| Crystal | Case | Functional | Remark | ΔM_spin of the FM slab upon adsorption [μB per molecule] |
|---|---|---|---|---|
| pristine (0001) facet of Co | ordered monolayer of the alkyne C6H10 (R-C≡CH → RCC* + ½ H2, R = butyl), coverage 4.76 molecules nm⁻², 1 per surface cell | rev-vdW-DF2 | not checked against measurements; uncertain by about 0.2 μB | -1.4 |